First-principles data

| compound | space group | case | theory | result |
|---|---|---|---|---|
| Cs5HgCl4 | P4/mmm | - | r²SCAN+rVV10 | V/N 36.0 Å^3/atom |
| ZnAlAsSe | R3m | - | r²SCAN+rVV10 | magnetic moment per atom 0.00 μB/atom |
| KMg3Pd(AsO4)3 | C2/c | (110) surface | DFT-r2SCAN | surface energy per unit area 0.63 J/m² |
| ordered Cs0.75K2.25B6O10Br | Cm | - | DFT-r2SCAN | bulk modulus K 63 GPa |